Simulation summary

With r2SCAN on HSE06 geometries, we obtain for La on Zr's site next to Sc on Zr's site in monoclinic ZrO2 (P21/c) (charge -1, spin 1/2, about C1 symmetry, nucleus: Zr with 7 O at 2.03 to 2.35 Å, 3.84 Å from the atom with the most spin) (remark: this charge is never the stable one) a ⁹¹Zr quadrupole coupling constant C_Q of -24.5 MHz and a local spin population from Voronoi analysis of 0.002 electrons.